Calculated properties

Calculations on one adsorbed Hf atom on an Rh(100) substrate with r2SCAN+rVV10 (remark: the program warned about an electronic state) yield a minimum adatom–Rh distance at the TS of the lowest-barrier hop of 2.30 Å, an elevation above the unadsorbed surface's outermost atom at the activated state of the easiest hop of 1.82 Å, a Bader charge at the transition state for the most favourable hop of 1.27 e and an abs(μ<sub>spin</sub>) on the adatom (Hirshfeld, easiest-hop saddle) of 0.00 μ_B.